DFT results

| compound | space group | method | result | expt. |
|---|---|---|---|---|
| SrCaNCl | R3m | r²SCAN | density 3.52 g/cm3; signed distance to the hull of all other phases (positive above) 17 meV/atom; cohesive energy E_c 4.23 eV/atom | - |
| LaNiHg2 | Cmcm | r²SCAN | density 11.55 g/cm3; signed distance to the hull of all other phases (positive above) 31 meV/atom; cohesive energy E_c 2.80 eV/atom; electronic density of states at the Fermi level N(E_F) 0.44 per eV per atom | - |
| KNi2As | P63/mmc | r²SCAN | density 4.71 g/cm3; signed distance to the hull of all other phases (positive above) 110 meV/atom; cohesive energy E_c 3.48 eV/atom; electronic density of states at the Fermi level N(E_F) 0.69 per eV per atom | - |
| SrCu2GeS4 | I222 | r²SCAN | density 4.10 g/cm3; signed distance to the hull of all other phases (positive above) 50 meV/atom; cohesive energy E_c 4.05 eV/atom | SrCu2GeS4 (trigonal): density = 4 g/cm³ (directly measured, not X-ray) |
| Lu2HgS4 | Fd-3m | r²SCAN | density 6.63 g/cm3; signed distance to the hull of all other phases (positive above) -5 meV/atom; cohesive energy E_c 4.73 eV/atom | - |
| BeInPO4 | Pna21 | r²SCAN+rVV10 | density 4.14 g/cm3; signed distance to the hull of all other phases (positive above) -3 meV/atom; cohesive energy E_c 5.44 eV/atom | - |
| IrBeSi | F-43m | PBEsol | density 9.22 g/cm3; electronic density of states at the Fermi level N(E_F) 0.39 per eV per atom | - |
| IrAlSi | F-43m | PBEsol | density 8.67 g/cm3; electronic density of states at the Fermi level N(E_F) 0.54 per eV per atom | - |
| Zn2BeWN4 | Pc | r²SCAN | density 7.17 g/cm3; signed distance to the hull of all other phases (positive above) 6 meV/atom; cohesive energy E_c 4.83 eV/atom | - |
| NaCu4P2 | P42/mnm | r²SCAN | density 5.83 g/cm3; signed distance to the hull of all other phases (positive above) 22 meV/atom; cohesive energy E_c 3.59 eV/atom; electronic density of states at the Fermi level N(E_F) 0.28 per eV per atom | - |
| LuRh3 | Pm-3m | PBEsol | density 13.06 g/cm3; electronic density of states at the Fermi level N(E_F) 1.06 per eV per atom | - |
| N3Cl | Cmc21 | r²SCAN+D4 | density 1.71 g/cm3; signed distance to the hull of all other phases (positive above) 804 meV/atom | - |